First-principles data

We ran LAK on SrAg2S2 (space group I4_1/amd, #141) and found that its average electron effective mass is 0.30 mₑ.
When Sr2Sc2O5 (space group C2/m, #12) is calculated with r²SCAN, the average electron effective mass is 0.89 mₑ.
We ran vdW-DF-C09 on Sr2CdO3 (space group I4/mmm, #139) and found that its average electron effective mass is 0.31 mₑ.
When Ba2SrLu4O9 (space group R32, #155) is calculated with r²SCAN, the average electron effective mass is 0.52 mₑ.
When Na2CdBr4 (space group Cmmm, #65) is calculated with rSCAN, the average electron effective mass is 0.39 mₑ.
We ran r2SCAN+rVV10 on C10H14N4NiO10 (space group P-1, #2) (at p = 6 GPa) and found that its average electron effective mass is 3.79 mₑ.
When BaTiSe3 (space group P3m1, #156) (in the BaTiS3 lattice) is calculated with r²SCAN, the average electron effective mass is 0.80 mₑ.
When CuAlBr4 (space group I-4, #82) is calculated with r²SCAN, the average electron effective mass is 0.36 mₑ.
We ran GLLB-SC on BeZn2Se2Te (space group P3m1, #156) and found that its average electron effective mass is 0.15 mₑ.
We ran GGA-PBEsol on InAl6Sb7 (space group R3) (remark: doubtful) and found that its average electron effective mass is 0.16 mₑ.
We ran r²SCAN on Rb2K2ZnP2 (space group R-3m, #166) and found that its average electron effective mass is 0.29 mₑ.
When InAl5Sb6 (space group Pm, #6) is calculated with GGA-PBEsol (remark: doubtful: the result may have an error that comes from the set-up or the analysis), the average electron effective mass is 0.15 mₑ.
We ran vdW-DF2 on MoW3S7Te (space group P3m1, #156) and found that its average electron effective mass is 0.47 mₑ.
When CsNaGeF6 (space group P312) is calculated with r²SCAN, the average electron effective mass is 0.63 mₑ.
When CdAl4SbAs3Se (space group Pm, #6) (ε_biax = +0.75% in the (100) plane) is calculated with GGA-PBEsol, the average electron effective mass is 0.09 mₑ.
We ran HSE on MgIn2SiN4 (space group I-42m, #121) (ε_biax = +1.6% in the (001) plane) and found that its average electron effective mass is 0.22 mₑ.
We ran r²SCAN on Li4TeO5 (space group I4/m, #87) and found that its average electron effective mass is 0.70 mₑ.
When GeH2I2 (space group C2/m, #12) is calculated with MS0, the average electron effective mass is 0.36 mₑ.
When monoclinic tetrathiafulvalene (C6H4S4) (at p = 1 GPa) is calculated with r2SCAN+D3(BJ) (remark: doubtful), the average electron effective mass is 1.21 mₑ.
When IrF3 (space group R-3c, #167) is calculated with WC (remark: doubtful), the average electron effective mass is 8.68 mₑ.
We ran GGA-PBEsol on Ba2ScBiO6 (space group Fm-3m, #225) and found that its average electron effective mass is 0.52 mₑ.
When LaInSe2 (space group R3m, #160) is calculated with r²SCAN, the average electron effective mass is 1.04 mₑ.
We ran LAK on C2H4N2O2 (space group P2_1/c, #14) (at p = 6 GPa) and found that its average electron effective mass is 1.01 mₑ.
When C2H7N3Se2 (space group P-1, #2) is calculated with LDA, the average electron effective mass is 1.43 mₑ.
When C3H12InN (space group R3m, #160) (at p = 3 GPa) is calculated with rVV10, the average electron effective mass is 2.09 mₑ.
We ran HSE06+D3 on TeSO4 (space group C2/c, #15) (at p = 2 GPa) (remark: doubtful) and found that its average electron effective mass is 1.44 mₑ.
When C14H14NiO16 (space group P-1, #2) is calculated with HSE, the average electron effective mass is 2.24 mₑ.
We ran HSE on LiNbOsSn (space group F-43m, #216) and found that its average electron effective mass is 0.39 mₑ.
When C4OS5 (space group Pc, #7) (at p = 2 GPa) is calculated with HSE06+D3, the average electron effective mass is 1.35 mₑ.
We ran r²SCAN on LiCd2AlSe4 (space group I-4, #82) and found that its average electron effective mass is 0.19 mₑ.
We ran r²SCAN on Sr3NiO4 (space group Pm-3m) (on the lattice of Sr3PbO4) (remark: doubtful) and found that its average electron effective mass is 1.41 mₑ.
When Sr4Li4AsPBi2 (space group P-6m2, #187) is calculated with GGA-PBEsol, the average electron effective mass is 0.38 mₑ.